First-principles data

When P(N) in Ca(N₃)₂ (space group Fddd) (Wyckoff position 16g (0.12, 0.12, 0.5)) is calculated with r2SCAN with HSE06 band edges, the ZPL energy for hole capture by the -1 charge state is 2.98 eV, the lattice reorganization energy λ (h⁺ capture, initial q = -1) is 1.55 eV, the average phonon energy ⟨ħω⟩ for hole trapping at a defect of charge -1 is 74 meV, the lower-bound Huang-Rhys factor for capture of a hole by the defect with charge -1 is 20.9, the classical NMP hole-capture barrier (initial charge state -1) is 0.33 eV and the PL peak position for radiative hole capture by the -1 charge state is 1.43 eV.